Simulation summary

compound; space group; system; theory; result
trigonal AgSnGaF₆; P312, trigonal; -; DFT (PBEsol); "elastic constant C11 92.12 GPa; elastic constant C12 84.99 GPa; elastic constant C13 51.47 GPa; elastic constant C33 61.44 GPa; elastic constant C44 20.79 GPa"
cubic MgCu₄Sn; F-43m, cubic; -; DFT (PBEsol); cell volume per atom 14 Å³ per atom
tetragonal MgZrNi₂; P4/mmm, tetragonal; -; DFT-LDA; cell volume per atom 15 Å³ per atom
rhombohedral HfTeH₂; R3m, rhombohedral; -; PET-MAD-S 1.6 (machine-learned potential); formation energy -0.6 eV/atom
tetragonal Cu₄MnSe₄; I-42m, tetragonal; 16 GPa; hybrid DFT (HSE06); "average DOS within approximately ±0.2 eV of the Fermi level 0.291 states/eV per atom; spin polarization ratio near the Fermi energy 43.92 %; largest local magnetic moment (spin contribution) 3.997 Bohr magnetons"
hexagonal LuHfN; P-6m2, hexagonal; -; SevenNet-l3i5 (machine-learned potential); lowest optical phonon frequency at Γ (imaginary shown as negative) 28.75 cm^-1
2H delafossite YCuO₂; -; -; DFT (r2SCAN); "lowest optical phonon frequency at Γ (imaginary shown as negative) 38.59 cm^-1; mean high-frequency relative permittivity 4.637; mean long-wavelength refractive index 2.153; refractive index difference ne − no -0.156"
tetragonal Co₄PtAl₅; P4/mmm, tetragonal; +3.38% [110]/[001] shear strain; TASK; calculated band gap Eg 0.0 eV